Simulation summary

Compound & Symmetry & System & Method & Result & expt. \\
\hline
Ca3 Pt4 Y1 & I4/mmm & neutral vacant Y site, 32 atoms per supercell & hybrid DFT (HSE06) & DOS near E$_F$ (about ±0.4 eV) 0.208 states/eV per atom & - \\
Pb7S4Se3 & Cm & neutral Pb vacancy (site 6 of 7), 42-atom cell, from the pure elements & PET-MAD-S 1.6 (machine-learned potential) & formation energy E$_f$ 1.40 eV & - \\
Cl2 Hg1 O2 Pb2 & C2/m & 2D form, 2-layer & r2SCAN+rVV10 & CBM depth below vacuum 3.28 eV & - \\
rutile titanium dioxide & - & - & DFT (LDA) & calculated E$_{gap}$ 1.81 eV & band gap 3.02 eV (rutile, indirect) \\